DFT results

PW91 predicts that TiSiO4 in Pmma (+2.25% equibiaxial strain in (001)) (remark: doubtful) has a harmonic mean of the directional hole effective masses of 1.358 m₀.
DFT-PBE gives La2GaAlO6 in R-3 (remark: doubtful) a harmonic mean of the directional hole effective masses of 1.662 m₀.
vdW-DF-C09 predicts that 2H-WTe2 in P63/mmc (remark: doubtful) has a harmonic mean of the directional hole effective masses of 0.475 m₀.
DFT-r2SCAN predicts that Y4P2Te3 in P-43m (remark: doubtful) has a harmonic mean of the directional hole effective masses of 0.604 m₀.
DFT-PBEsol predicts that Pb2HfTiO6 in P4mm has a harmonic mean of the directional hole effective masses of 0.519 m₀ and an E − E(Pmm2) of -7.76 meV atom⁻¹.
DFT-PBEsol predicts that HfSi7C8 in Pm (remark: doubtful) has a harmonic mean of the directional hole effective masses of 1.028 m₀.
optB86b-vdW gives Pb4SSeTe2 in Pmm2 (-1.6% biaxial strain in the (001) plane) (remark: doubtful) a harmonic mean of the directional hole effective masses of 0.123 m₀.
DFT-PBE predicts that AlB2N3 in Cmc21 (+0.8% equibiaxial strain in (010)) (remark: doubtful) has a harmonic mean of the directional hole effective masses of 1.064 m₀.
DFT-PBE gives Ga4P2AsSb in Pmm2 (-1% equibiaxial strain in (100)) (remark: doubtful) a harmonic mean of the directional hole effective masses of 0.095 m₀.
PBE+D3(BJ) predicts that MgZn5Se3Te3 in P3m1 has a harmonic mean of the directional hole effective masses of 0.230 m₀.
DFT-PBEsol gives a free-standing 2D crystal of SnSe2 (ε_biax = +6% in plane) (remark: doubtful) a harmonic mean of the directional hole effective masses of 1.652 m₀.
DFT-PBE predicts that InAl5P6 in Cm has a harmonic mean of the directional hole effective masses of 0.409 m₀.
DFT (LDA) gives KCs3BrICl2 in P4/mmm (+4.5% [001]/[100] shear strain) a harmonic mean of the directional hole effective masses of 0.888 m₀, an elastic strain energy of 1.032 meV atom⁻¹ and a shearing stress of 0.175 GPa.
DFT-r2SCAN gives PbCaF4 in R-3m a harmonic mean of the directional hole effective masses of 4.308 m₀.
optB88-vdW predicts that NaLiAl2O4 in C2221 has a harmonic mean of the directional hole effective masses of 2.696 m₀.
DFT-PBEsol predicts that Cd5S3Se2 in I-4m2 has a harmonic mean of the directional hole effective masses of 0.224 m₀.
DFT-PBEsol gives In2AlGaN4 in Cm (+1% equibiaxial strain in (100)) a harmonic mean of the directional hole effective masses of 0.268 m₀, an elastic strain energy of 2.464 meV atom⁻¹ and an average in-plane stress (σxx + σyy)/2 (tensile > 0) of 3.109 GPa.
PBE+D3(BJ) gives InAlN2 in P3m1 (+0.75% uniaxial strain parallel to [1-100]) a harmonic mean of the directional hole effective masses of 0.443 m₀, an elastic strain energy of 0.473 meV atom⁻¹ and a σ (uniaxial, tension positive) of 1.539 GPa.
DFT-PBEsol predicts that rhombohedral BaTiO3 in R3m (remark: doubtful: the result may have an error that comes from the set-up or the analysis) has a harmonic mean of the directional hole effective masses of 1.152 m₀.
DFT-r2SCAN predicts that MgZnPI in P3m1 (pressure: 8 GPa) has a harmonic mean of the directional hole effective masses of 0.645 m₀.
DFT-PBEsol gives GaAl3B2N6 in P3m1 a harmonic mean of the directional hole effective masses of 0.699 m₀.
DFT-PBEsol gives ScTlMo2O8 in P-3m1 (+2.4% uniaxial strain along [0001]) (remark: doubtful) a harmonic mean of the directional hole effective masses of 1.686 m₀.
DFT-r2SCAN gives SiO2 in P6222 (+1.5% uniaxial strain along [1-100], other dimensions held) (remark: doubtful) a harmonic mean of the directional hole effective masses of 2.477 m₀.
DFT-PBEsol predicts that MgZn2O3 in P3m1 (pressure: 4 GPa) (remark: doubtful) has a harmonic mean of the directional hole effective masses of 0.630 m₀.